r2SCAN run on ordered Ta₁.₅Nb₁.₅CB₂ (No. 164), O on the C site, 1 of 6 replaced finished: density of states within about 0.4 eV of the Fermi level = 0.252 states/eV per atom
PBE run on Nb₂C (No. 164) finished: density of states within about 0.2 eV of the Fermi level = 0.456 states/eV per atom
PBEsol run on GeSi3 (Pmn21), (110) surface, 10.4 Å film, hydrogen-capped finished: distance between the film's outermost nuclei other than H = 9.628 Å, shortest distance between two atoms other than H = 2.339 Å
PBE+D3(BJ) run on ZrTe₂ (No. 164), 2D sheet, 1L finished: formation energy = -0.7 eV/atom
HSE06@PBE run on AgInTe2 (I-42d), (110) surface, 4.5 Å film finished: ionization energy = 5.9 eV
LDA run on YAlO3 (R-3c), (11-20) surface, 7.9 Å film finished: ionization energy = 6.8 eV
PBE+D3 run on wurtzite GaP (P63mc), (10-10) surface, 13.3 Å film (remark: doubtful: it includes the strain energy of another functional's geometry) finished: surface energy = 0.9 J/m2; vs expt.: GaP (zinc-blende, F-43m): surface energy = 1.9 J/m² ((110) face)
AM05 run on CoNi4Si10 (Immm), Ag substituting for Ni (site 2 of 2), 1 in 8 finished: density of states within about 0.4 eV of the Fermi level = 0.274 states/eV per atom
PBEsol run on Na₂HF (No. 123) finished: shear modulus (Hill average) = 25.52 GPa, Young's modulus (Hill average) = 61.85 GPa, energy of mixing from NaF and NaH in the Fm-3m structure = 8.507 meV/atom, Poisson's ratio (Hill average) = 0.212, longitudinal speed of sound in a polycrystal = 5.740 km/s, transverse speed of sound in a polycrystal = 3.471 km/s
r2SCAN+SOC run on Ga₃Sb₂As (No. 44), neutral H interstitial, 30-site supercell, all Δμ = 0 relative to the elemental phases (remark: doubtful: it includes the strain energy of another functional's geometry) finished: formation energy = 1.7 eV
PBE run on CaF₂(010) surface (No. 62), slab thickness = 7.1 Å finished: calculated smallest direct gap = 6.612 eV; vs expt.: bulk CaF2 (fluorite, Fm-3m): smallest direct gap = 11.7 eV (single crystal, Γ15-Γ1 interband transition, above exciton peak, reflection spectra)
PBE run on hexagonal NbSi₂(0001) surface, slab thickness = 8.8 Å finished: density of states within about 0.2 eV of the Fermi level = 0.790 states/eV per atom
MACE-MPA-0 (machine-learned potential) run on hcp Ti(112̄0) surface, slab thickness = 7.2 Å finished: surface energy = 1.8 J/m2; vs expt.: Ti (P63/mmc): mean surface energy = 1.7 J/m²
PBEsol run on ordered In₀.₅Al₀.₅As₀.₅Sb₀.₅ (No. 160) (remark: doubtful) finished: density of states within about 0.2 eV of the Fermi level = 0.041 states/eV per atom
PBEsol run on ordered In₀.₄Ga₀.₂Al₀.₄As(112̄0) surface (No. 160), slab thickness = 6.2 Å finished: electron affinity = 4.8 eV
r2SCAN+rVV10 run on AgSb2AlSe5 (P3m1) (remark: doubtful: it includes the strain energy of another functional's geometry) finished: formation energy = -0.4 eV/atom